First-principles data

| Crystal | Symmetry | System | Method | Remark | A(¹¹⁹Sn) principal value (smallest in magnitude) [MHz] | A(¹¹⁹Sn) principal value (middle in magnitude) [MHz] | Largest-magnitude ¹¹⁹Sn A-tensor principal component [MHz] |
|---|---|---|---|---|---|---|---|
| monoclinic hafnium oxide | P21/c, #14 | tin–copper defect pair (Sn_{Hf}–Cu_{i}), charge +2, spin 1/2, about C1 symmetry, nucleus: Sn with 7 O at 2.03 to 2.37 Å and 1 Cu at 2.53 Å, part of the defect, 2.53 Å from the atom with the most spin | HSE06 hybrid DFT | the isotropic part lacks core polarization | 26.4 | 28.8 | 31.2 |